An O atom (bonded to 2 In, 1 Ga and 1 Zn; to 2 In and 1 Ga without the defect; 3.47 Å from the defect) at interstitial H (charge -1; as a hydroxyl; nearest metals Zn at 2.4 Å, Ga at 2.4 Å, Ga at 2.8 Å, Ga at 3.4 Å and Ga at 3.6 Å) in amorphous InGaZnO4 (cooled at 270 K/ps) was studied in r²SCAN (remark: not checked against measurements; a learned potential made the glass; metals trap two of the electrons, and in HSE06 such forms are almost never as stable as charge +1; includes a lasting rearrangement of the glass; without the cell's charged background, about 0.2 eV higher per unit of positive charge; with the core hole its sign may differ), where its initial-state O 1s binding-energy shift (relative to its element's mean in the defect-free film) equals 0.26 eV and its initial-state O 1s binding-energy shift (relative to the same atom without the defect) equals 0.33 eV.